First-principles data

* Ti2InN [P63/mmc], Nb substituting for Ti, 1 in 16: r2SCAN meta-GGA DOS within ~0.4 eV of E_F 0.501 states/eV per atom
* Hf4VC5 [No. 139], neutral vacancy on the vanadium sublattice, supercell of 50 atoms: GGA-PBEsol DOS within ~0.4 eV of E_F 0.212 states/eV per atom
* Au3Sb2 [No. 72]: vdW-DF-cx DOS within ~0.4 eV of E_F 0.415 states/eV per atom
* TiIrGe [No. 187], Sb on the Ge site, site fraction 1/12: DFT-LDA DOS within ~0.4 eV of E_F 0.643 states/eV per atom
* ordered Zr0.875Ti0.125N [No. 123], neutral H in an interstitial position, supercell of 32 atoms: GGA-PBEsol DOS within ~0.4 eV of E_F 0.326 states/eV per atom
* TiTaRuAl5 [No. 123], neutral H in an interstitial position, supercell of 32 atoms: mBEEF DOS within ~0.4 eV of E_F 0.580 states/eV per atom
* Zr4AsSe2S3 [No. 12]: r2SCAN+D3(BJ)-ATM DOS within ~0.4 eV of E_F 0.407 states/eV per atom
* Hf3Si2 [P4/mbm], Bi substituting for Si, 1 in 12: HSE06 hybrid DFT DOS within ~0.4 eV of E_F 0.469 states/eV per atom